r2SCAN run on Lu3SnC [Pm-3m] finished: band center ε_5p − E_F of occupied Sn states = -2.93 eV, occupation n_2p per C atom = 3.4, band center ε_2p − E_F of occupied C states = -3.07 eV
r2SCAN run on LaNi2P2 [I4/mmm] finished: band center ε_3p − E_F of occupied P states = -4.28 eV
r2SCAN run on Lu3As2Se [P-3m1] finished: band center ε_4p − E_F of occupied As states = -3.59 eV, occupation n_4p per Se atom = 4.6, band center ε_4p − E_F of occupied Se states = -5.22 eV
r²SCAN+rVV10 run on La8SnAs5 [I-4] finished: band center ε_5p − E_F of occupied Sn states = -1.58 eV, occupation n_4s per As atom = 1.5, band center ε_4s − E_F of occupied As states = -10.60 eV, occupation n_4p per As atom = 3.7, band center ε_4p − E_F of occupied As states = -2.74 eV
r²SCAN+rVV10 run on La4SnP2 [I-42d] finished: band center ε_5p − E_F of occupied Sn states = -1.56 eV, occupation n_3p per P atom = 3.7, band center ε_3p − E_F of occupied P states = -2.76 eV
r²SCAN+rVV10 run on Y8PTe4S3 [R-3m] finished: band center ε_5p − E_F of occupied Te states = -4.03 eV, occupation n_3p per S atom = 4.6, band center ε_3p − E_F of occupied S states = -5.57 eV
r²SCAN+rVV10 run on Ca2SnBi2 [P6_3/mmc] finished: band center ε_6p − E_F of occupied Bi states = -2.28 eV
r²SCAN+rVV10 run on Ba2CuZrSe5 [Cmc2_1] finished: band center ε_4p − E_F of occupied Se states = -2.23 eV
r2SCAN run on Ti4GeSe8 [R-3m] finished: band center ε_4p − E_F of occupied Se states = -3.47 eV
r2SCAN run on Y6As3P2Se [C2/m] finished: band center ε_3p − E_F of occupied P states = -2.95 eV, occupation n_4p per Se atom = 4.7, band center ε_4p − E_F of occupied Se states = -4.64 eV
r²SCAN+rVV10 run on La4SnAsS2 [P2/m] finished: band center ε_5p − E_F of occupied Sn states = -1.20 eV, occupation n_4s per As atom = 1.5, band center ε_4s − E_F of occupied As states = -10.33 eV, occupation n_4p per As atom = 3.8, band center ε_4p − E_F of occupied As states = -2.37 eV, occupation n_3p per S atom = 4.6
r2SCAN run on Sn2AsP [R-3m] finished: band center ε_4p − E_F of occupied As states = -3.28 eV, occupation n_3p per P atom = 3.7, band center ε_3p − E_F of occupied P states = -3.54 eV